solid Ti(C12H26N2O2)(OiPr)2 (C12H26N2O2 has SMILES CN(CCN(C)CC(C)(C)[O-])CC(C)(C)[O-]), crystalline molecular solid, P-1 symmetry, primitive-cell Z = 2 | rev-vdW-DF2 | mean distance between bonded titanium and oxygen atoms 1.888 Å | mean distance between bonded titanium and nitrogen atoms 2.339 Å | shortest nonbonded H...H distance between molecules 2.20 Å | shortest C···H contact between neighbouring molecules 2.85 Å | shortest nonbonded C...C distance between molecules 3.59 Å